DFT results

Calculations on V7Al45 [C2/m, No. 12] with DFT (r2SCAN) yield an average Bader volume of V of 15.4 Å^3 and an average Bader volume of Al of 15.9 Å^3.
Calculations on Ca2NiPd3Sb4 [P-4m2] with DFT (r2SCAN) yield an average Bader volume of Ca of 15.1 Å^3, an average Bader volume of Ni of 16.7 Å^3, an average Bader volume of Pd of 22.8 Å^3 and an average Bader volume of Sb of 26.3 Å^3.
With DFT (r2SCAN), we obtain for Sc2TiRh5Si2 [P4/mbm, No. 127] an average Bader volume of Sc of 10.3 Å^3, an average Bader volume of Ti of 10.1 Å^3, an average Bader volume of Rh of 19.8 Å^3 and an average Bader volume of Si of 10.8 Å^3.
Calculations on TiNb3O2Cl7 [C2/c] with r2SCAN+U yield an average Bader volume of Ti of 9.2 Å^3, an average Bader volume of Nb of 13.2 Å^3, an average Bader volume of O of 13.1 Å^3 and an average Bader volume of Cl of 28.8 Å^3.
With DFT (r2SCAN), we obtain for Ba2TaN3 [Cmcm, No. 63] an average Bader volume of Ba of 27.2 Å^3, an average Bader volume of Ta of 12.7 Å^3 and an average Bader volume of N of 19.8 Å^3.
Calculations on La2CrC2 [C2/m, No. 12] with DFT (r2SCAN) yield an average Bader volume of La of 22.4 Å^3, an average Bader volume of Cr of 14.9 Å^3 and an average Bader volume of C of 16.6 Å^3.
Calculations on Ba3PdPt [C2/m, No. 12] with DFT (r2SCAN) yield an average Bader volume of Ba of 37.1 Å^3, an average Bader volume of Pd of 39.9 Å^3 and an average Bader volume of Pt of 41.6 Å^3.
Calculations on Sr2RhPd3Sb4 [P-4m2] with DFT (r2SCAN) yield an average Bader volume of Sr of 19.4 Å^3, an average Bader volume of Rh of 22.5 Å^3, an average Bader volume of Pd of 22.5 Å^3 and an average Bader volume of Sb of 25.8 Å^3.
Calculations on Ba3NiZn2 [Pnma, No. 62] with DFT (r2SCAN) yield an average Bader volume of Ba of 37.3 Å^3, an average Bader volume of Ni of 25.0 Å^3 and an average Bader volume of Zn of 37.3 Å^3.
With DFT (r2SCAN), we obtain for CdCoIO6 [P312] an average Bader volume of Cd of 14.3 Å^3, an average Bader volume of Co of 7.1 Å^3, an average Bader volume of I of 8.7 Å^3 and an average Bader volume of O of 12.5 Å^3.
Calculations on Ca2Pd2AgAu5 [P4/mbm, No. 127] with DFT (r2SCAN) yield an average Bader volume of Ca of 13.0 Å^3, an average Bader volume of Pd of 18.0 Å^3, an average Bader volume of Ag of 19.0 Å^3 and an average Bader volume of Au of 22.6 Å^3.
With DFT (r2SCAN), we obtain for SrNiCuGe2 [I-4m2, No. 119] an average Bader volume of Sr of 17.7 Å^3, an average Bader volume of Ni of 15.4 Å^3, an average Bader volume of Cu of 15.0 Å^3 and an average Bader volume of Ge of 21.0 Å^3.
With r2SCAN+rVV10, we obtain for CsTiPo2 [C2/c, No. 15] an average Bader volume of Cs of 41.9 Å^3, an average Bader volume of Ti of 14.7 Å^3 and an average Bader volume of Po of 57.1 Å^3.
With DFT (r2SCAN), we obtain for ZnGa5 [P4/mmm] an average Bader volume of Zn of 15.1 Å^3 and an average Bader volume of Ga of 17.6 Å^3.
With r2SCAN+rVV10, we obtain for Ag2PoSe3 [C2/c, No. 15] an average Bader volume of Ag of 19.2 Å^3, an average Bader volume of Po of 23.9 Å^3 and an average Bader volume of Se of 25.6 Å^3.
Calculations on La2FeGeO6 [P-1, No. 2] with r2SCAN+U yield an average Bader volume of La of 17.6 Å^3, an average Bader volume of Fe of 8.8 Å^3, an average Bader volume of Ge of 5.9 Å^3 and an average Bader volume of O of 11.9 Å^3.
Calculations on PrAl3Br12 [P3121, No. 152] with r2SCAN+rVV10 yield an average Bader volume of Pr of 19.8 Å^3, an average Bader volume of Al of 5.3 Å^3 and an average Bader volume of Br of 41.1 Å^3.
With DFT (r2SCAN), we obtain for Sc2Mn3Co [C2/m, No. 12] an average Bader volume of Sc of 11.5 Å^3, an average Bader volume of Mn of 17.0 Å^3 and an average Bader volume of Co of 18.6 Å^3.
Calculations on Pd3Au2B [Immm, No. 71] with DFT (r2SCAN) yield an average Bader volume of Pd of 15.2 Å^3, an average Bader volume of Au of 18.5 Å^3 and an average Bader volume of B of 5.9 Å^3.
With DFT (r2SCAN), we obtain for Sc5Ru6Al [Immm, No. 71] an average Bader volume of Sc of 9.8 Å^3, an average Bader volume of Ru of 22.1 Å^3 and an average Bader volume of Al of 7.5 Å^3.
With r2SCAN+rVV10, we obtain for H14B12O12 [P21/c, No. 14] an average Bader volume of H of 1.6 Å^3, an average Bader volume of B of 5.5 Å^3 and an average Bader volume of O of 15.5 Å^3.
With DFT (r2SCAN), we obtain for La4RuAg [C2/c, No. 15] an average Bader volume of La of 31.0 Å^3, an average Bader volume of Ru of 34.3 Å^3 and an average Bader volume of Ag of 39.2 Å^3.
Calculations on K2CaMgBi2 [P-4m2, No. 115] with r2SCAN+rVV10 yield an average Bader volume of K of 25.8 Å^3, an average Bader volume of Ca of 15.9 Å^3, an average Bader volume of Mg of 10.5 Å^3 and an average Bader volume of Bi of 69.8 Å^3.
With r2SCAN+U, we obtain for BaV6O11 [Cmcm, No. 63] an average Bader volume of Ba of 21.0 Å^3, an average Bader volume of V of 7.7 Å^3 and an average Bader volume of O of 11.7 Å^3.
With r2SCAN+rVV10, we obtain for Y2Au2Bi [P4/mbm, No. 127] an average Bader volume of Y of 15.9 Å^3, an average Bader volume of Au of 28.2 Å^3 and an average Bader volume of Bi of 32.4 Å^3.
With DFT (r2SCAN), we obtain for WCr3 [P4/mmm] an average Bader volume of W of 17.9 Å^3 and an average Bader volume of Cr of 11.8 Å^3.
With r2SCAN+rVV10, we obtain for KAcTe2 [P63/mmc, No. 194] an average Bader volume of K of 23.5 Å^3, an average Bader volume of Ac of 27.7 Å^3 and an average Bader volume of Te of 55.5 Å^3.
Calculations on CuCo2Cl6 [C2/c] with r2SCAN+U+rVV10 yield an average Bader volume of Cu of 12.3 Å^3, an average Bader volume of Co of 12.6 Å^3 and an average Bader volume of Cl of 29.1 Å^3.
Calculations on AgInSnSe3 [Cmcm] with r2SCAN+rVV10 yield an average Bader volume of Ag of 22.0 Å^3, an average Bader volume of In of 16.5 Å^3, an average Bader volume of Sn of 23.3 Å^3 and an average Bader volume of Se of 28.9 Å^3.
With DFT (r2SCAN), we obtain for Sc2MnGa5 [I4/mmm, No. 139] an average Bader volume of Sc of 11.2 Å^3, an average Bader volume of Mn of 15.8 Å^3 and an average Bader volume of Ga of 19.3 Å^3.
Calculations on Hf2Cu2Zn [P4/mbm, No. 127] with DFT (r2SCAN) yield an average Bader volume of Hf of 14.7 Å^3, an average Bader volume of Cu of 17.3 Å^3 and an average Bader volume of Zn of 17.9 Å^3.
With DFT (r2SCAN), we obtain for Y3Fe4B4C3 [I4/mmm] an average Bader volume of Y of 13.1 Å^3, an average Bader volume of Fe of 12.5 Å^3, an average Bader volume of B of 8.1 Å^3 and an average Bader volume of C of 15.6 Å^3.